{"compound": "Ti(CH3)2Cp adsorbed on Si/Ti-terminated Ti5Si3(0001)", "method": "rev-vdW-DF2", "remark": "the program warned about an electronic state", "shortest Ti-Si distance (adsorbate Ti, surface Si) [Å]": 2.62, "shortest Ti(adsorbate)–Ti(surface) bond length [Å]": 2.69, "shortest C-Ti distance (adsorbate C, surface Ti) [Å]": 2.19, "shortest H-Ti distance (adsorbate H, surface Ti) [Å]": 2.13, "longest Ti-C bond length in the adsorbate [Å]": 2.56, "longest C–C bond in the adsorbed species [Å]": 1.55}